Computed values

* one lithium atom on an unsupported 1H-MoS2 monolayer with a pair of sulfur vacancies stacked directly above one another in the two faces: RPBE on r2SCAN+rVV10 geometries (remark: the same calculation in r2SCAN+rVV10 missed its lab check; the path crosses beside the opening) ΔE_TS for atom permeation, referenced to the gas-phase atom 2.34 eV, energy at the top of the pass-through path measured from the adatom state on the pristine monolayer 3.75 eV
* Co(CH3N(CH2)CH2CH2N(CH3)CH3)/CoAl(110) (Al/Co termination): optB88-vdW//rev-vdW-DF2 (remark: the same calculation in rev-vdW-DF2 missed its lab check) formation energy relative to Co(s), CH4(g), NH3(g) and H2(g) 5.14 eV
* iridium (Ir) [Fm-3m], Br_i defect, ground-state configuration, Br adjacent to 4 Ir: r²SCAN ħω_min of the three Br normal modes (frozen host) 46 meV, Br vibrational energy ħω (middle of three modes, frozen host lattice) 46 meV, highest Br vibrational frequency ħω in the rigid-lattice approximation 46 meV
* TiAlN2 (titanium aluminum nitride) [I41/amd], Si_Al defect, chemically ordered alloy: PBEsol on r2SCAN geometries (remark: not checked against measurements) Si impurity formation energy, referenced to bulk Si and bulk Al 1.97 eV
* gaseous RhCp(PF3), name: (cyclopentadienyl)(trifluorophosphine)rhodium: ωB97M-V//ωB97X-D3(BJ) (remark: a ground state's spin is unsure) relative electronic energy of the triplet (singlet = 0) 0.06 eV
* gaseous SnF(OH)3, name: fluorotrihydroxotin: ωB97M-V//ωB97X-D3(BJ) (remark: not checked against measurements) IE_v 12.12 eV, adiabatic IP 11.09 eV, EA_v 0.38 eV, AEA 1.39 eV, vertical detachment energy of the anion 3.12 eV
* *AlH2F → *AlHF + *H on Al3Ti(110) (Al-terminated): harmonic transition-state theory on r2SCAN+rVV10//rev-vdW-DF2 (remark: the same calculation in rev-vdW-DF2 missed its lab check on barriers) log10 of the forward rate constant in s⁻¹ at 200 °C 9.4, log10 of the forward rate constant in s⁻¹ at 300 °C 10.1, log10 of the forward rate constant in s⁻¹ at 400 °C 10.6, log10 of the reverse reaction rate per site in s⁻¹ at unit coverages and 300 °C 10.2, log10 of the reaction probability per gas-surface collision at 300 °C 0.0
* Si-C bond breaking by HF2⁻ in the water-solvated Si(CH3)3-CH3 cluster model of a low-permittivity organosilicate, extra explicit H2O: 3, etchant: 1 mol/L, pathway: direct, no adduct: ωB97M-V/C-PCM//B3LYP-D4 (remark: this method missed its lab check) Gibbs free energy of association of the separated reactants into the reactant complex at 25 °C 39.1 kJ mol⁻¹, Gibbs energy of the transition state relative to the separated reactants (Si-F forms, Si-C breaks and H transfer, 25 °C) 185.1 kJ/mol, relative Gibbs energy of the post-reaction complex (25 °C, separated reactants as zero) -55.4 kJ mol⁻¹
* SrPdAs (strontium palladium arsenide) [P63/mmc], r2SCAN-relaxed structure: r²SCAN specific Sharvin conductance, (0001) plane 0.128 ×10¹⁵ S/m², specific Sharvin conductance, (10-10) plane 0.543 ×10¹⁵ S/m², specific Sharvin conductance, (11-20) plane 0.561 ×10¹⁵ S/m², specific Sharvin conductance, (10-11) plane 0.508 ×10¹⁵ S/m²
* amorphous multicomponent oxide with In, Ga and Zn cations in a mole ratio of 2:1:1, Zn atom (bonded to 4 O; 3.08 Å from the defect) at an O vacancy (charge 0; the missing O was bonded to 2 In, 1 Ga and 1 Zn; nearest metals Ga at 1.7 Å, In at 2.0 Å, In at 2.2 Å, Zn at 2.2 Å and Zn at 3.1 Å): r²SCAN (remark: not checked against measurements; a learned potential made the glass; it may ionize in a larger cell; with the core hole its sign may differ) Zn 1s BE shift (initial state only) vs. mean Zn BE of the defect-free film 0.38 eV, initial-state chemical shift of the Zn 1s XPS binding energy from the same atom's defect-free value -0.01 eV
* fivefold-coordinated site on GaF3(01-12), reaction Ga* + 3 F* + CH4(g) → Ga vacancy + GaF2(CH3)(g) + HF(g) at a top Ga atom (originally bonded to 5 F), surface unit cell of 2.01 nm²: RPBE//r2SCAN+rVV10 (remark: r2SCAN+rVV10 missed its lab check on which materials etch) energy of the overall reaction per atom removed 2.78 eV
* Ge–O bond-breaking reaction between the F⁻ ion and GeH3-OH under aqueous conditions, associative pathway, 3 additional explicit waters, etchant concentration 1 mol/L: ωB97M-V/SMD//B3LYP-D4 (remark: this method missed its lab check) Gibbs free energy of association of the separated reactants into the reactant complex at 25 °C 28.3 kJ mol⁻¹, Gibbs free energy change for forming the intermediate adduct from the separated reactants at 25 °C 39.5 kJ mol⁻¹, relative Gibbs energy of the post-reaction complex (25 °C, separated reactants as zero) 39.8 kJ mol⁻¹
* the aqueous cleavage of the Si-Si bond of Si(SiH3)2(OH)-SiH3 (a cluster model of silicon) by HF, 6 further explicit waters, etchant at 1 mol/L, associative path: ωB97M-V/C-PCM//B3LYP-D4 (remark: this method missed its lab check) Gibbs free energy barrier at 25 °C (largest rise from the reactants or any preceding minimum) 106.3 kJ mol⁻¹, decadic logarithm of the Eyring–Polanyi rate per bond in s⁻¹ at 25 °C with etchant at 1 mol dm⁻³ -5.8
* the gas-phase dissociative ionization e⁻ + ZnH(OiPr) → ZnH + OiPr⁺ (rearranged) + 2 e⁻: r2SCAN-D4//ωB97X-D3(BJ) (remark: not checked against measurements) thermochemical threshold E_th(0 K) 9.30 eV
* non-crystalline Ga2O3, Ga atom (neighbours O at 1.87, 1.90, 1.93, 1.96 and 1.99 Å; nearest metal Ga at 2.90 Å; 4.67 Å from the defect) at an O vacancy holding one H (charge 0; as H on metal; the missing O was bonded to 3 Ga; nearest metals Ga at 1.7 Å, Ga at 1.9 Å, Ga at 2.5 Å, Ga at 3.3 Å and Ga at 3.3 Å): r²SCAN (remark: a learned potential made the glass; this form is never the stable one in HSE06) s contribution to the local spin moment in the PAW sphere 0.005 electrons, p-orbital spin population in the atom's PAW sphere 0.004 electrons, d-orbital spin population in the atom's PAW sphere 0.001 electrons
* reaction dmap* → CH3N(CH3)CH2CH(CH2)O* + H* on Al-terminated θ-CuAl2(001), dmap: 1-dimethylamino-2-propoxide: optB88-vdW//rev-vdW-DF2 (remark: not checked against measurements; the surface itself rearranges) Δ_rE for separately adsorbed species 0.15 eV
* non-crystalline HfO2 with 6.7 surface OH groups per square nanometer, reaction BuSH → SBu* + H* (by S-H scission; BuSH = butanethiol), in-plane cell area 1.19 nm², pressure of the gas 10 Pa: transition-state theory on optB88-vdW//r2SCAN+rVV10 (remark: r2SCAN+rVV10 missed its lab check on sticking probabilities; one patch of a glass that a learned potential made; the product can fall back, so it assumes a further step that takes 1 s; the product is barely a minimum; with estimated vibrations) log₁₀ of the net reaction rate per surface site (s⁻¹) at 150 °C, side reactions ignored -4.0, log₁₀ of the net reaction rate per surface site (s⁻¹) at 250 °C, side reactions ignored -5.9, log₁₀ of the net reaction rate per surface site (s⁻¹) at 350 °C, side reactions ignored -7.2, log₁₀ of the net reaction rate per surface site (s⁻¹) at 450 °C, side reactions ignored -8.2
* LaIrGe (lanthanum iridium germanide) [I41md], r2SCAN-relaxed structure: LAK average carrier speed at the Fermi level 4.01 ×10⁵ m/s
* OH⁻ attack on Si(OCH3)2(CH2CH2CH3)-OCH3 in aqueous solution with Si–O bond cleavage, associative pathway, 3 additional explicit waters, etchant concentration 1 mol/L: ωB97M-V/SMD//B3LYP-D4 (remark: this method missed its lab check) gas-phase electronic term ΔE‡_gas of the Gibbs energy of activation at 25 °C -33.3 kJ mol⁻¹, implicit solvation contribution to the free energy barrier at 25 °C 38.3 kJ mol⁻¹, zero-point vibrational energy (ZPVE) contribution to the Gibbs energy of activation at 25 °C 12.7 kJ mol⁻¹, thermal enthalpy term ΔH‡_therm of the Gibbs energy of activation at 25 °C -4.5 kJ mol⁻¹, activation entropy term −TΔS‡ at 25 °C 65.3 kJ mol⁻¹
* Ru-Al compound Ru2Al3 [I4/mmm], randomly placed Al atoms on Ru sites, 6.0 defects per 100 lattice sites, i.e. 15% of the Ru sublattice: PBEsol crystal density 6.29 g/cm³, ΔV/V_0 vs. the defect-free crystal with equal site count (uncertainty ≥ 0.5 percentage points) 2.2 %
* amorphous In-Ga-Zn oxide (In:Ga:Zn = 4:1:1), O atom (bonded to 3 In at 2.05 to 2.15 Å), defect-free, quenched sample 4: LAK on r2SCAN geometries (remark: such values missed their lab check; a learned potential made the glass; the sign means little, as η is near 1) C_Q(¹⁷O) 4.97 MHz
* Pt(MeCp)(CH3) adsorbed on Pt(111): RPBE//rev-vdW-DF2 (remark: the same calculation in rev-vdW-DF2 missed its lab check) formation energy relative to Pt(s), CH4(g) and H2(g) 8.17 eV
* BHF2 adsorbed on the Mo (111) facet: optB88-vdW//rev-vdW-DF2 (remark: the same calculation in rev-vdW-DF2 missed its lab check) ΔE_ads (negative for stable adsorption) -1.19 eV, reaction energy to form it from the gases HF, BH3 and H2 -4.20 eV
* adsorbed CH3I on the Ni-terminated (100) surface of δ-Ni2Si (axis convention b < a < c): rev-vdW-DF2 minimum bond length from adsorbed-species iodine to surface nickel 2.58 Å, maximum C-H bond length within the adsorbate 1.10 Å, internal C-I bond length of the adsorbate 2.19 Å